Calculated properties

trisilylamine adsorbed on bare θ-TaN(0001), ending in Ta, not dissociated, surface concentration 1.12E14 cm-2 | rev-vdW-DF2 (remark: the surface is metastable, as it has a lower form; at best metastable, as a reacted form is lower in r2SCAN+rVV10) | shortest bond from adsorbate N to surface Ta 2.22 Å